DFT-r2SCAN run on YPtAuZn in R3m, No. 160 finished: reflectance at 450 nm = 48 %, reflectance at 550 nm = 56 %, reflectance at 633 nm = 68 %, reflectance at 650 nm = 68 %
DFT-r2SCAN run on Zr2PdZn2 in C2/m, No. 12 finished: reflectance at 450 nm = 50 %, reflectance at 550 nm = 55 %, reflectance at 633 nm = 58 %, reflectance at 650 nm = 59 %